DFT results

amorphous S50Se35Ge15; r2SCAN+rVV10 (remark: a learned potential made the glass); harmonic heat capacity (500 K) 0.440 J/(g K); harmonic heat capacity (600 K) 0.445 J/(g K)
amorphous Ta42Hf39Al19 oxide; r2SCAN+rVV10 (remark: a learned potential made the glass); electronic dielectric constant 4.09; static dielectric constant 16.8
amorphous La0.59Si0.36Al0.05O1.2N0.32; r2SCAN+rVV10 (remark: a learned potential made the glass); Cahill-Pohl minimum thermal conductivity at 300 K 0.81 W/(m K); Cahill-Pohl minimum thermal conductivity at high temperature 0.89 W/(m K); longitudinal speed of sound 4.76 km/s; transverse speed of sound 2.45 km/s
amorphous SiO2/ZnO-doped In2O3 (10.7 mol% SiO2 and 10.7 mol% ZnO); r2SCAN+rVV10 (remark: a learned potential made the glass; this method failed its lab check; its conductivities tend to be low); Allen-Feldman thermal conductivity (100 K) 0.439 W/(m K); Allen-Feldman thermal conductivity (150 K) 0.570 W/(m K); Allen-Feldman thermal conductivity (200 K) 0.660 W/(m K); Allen-Feldman thermal conductivity (250 K) 0.720 W/(m K); Allen-Feldman thermal conductivity (400 K) 0.809 W/(m K); Allen-Feldman thermal conductivity (500 K) 0.835 W/(m K)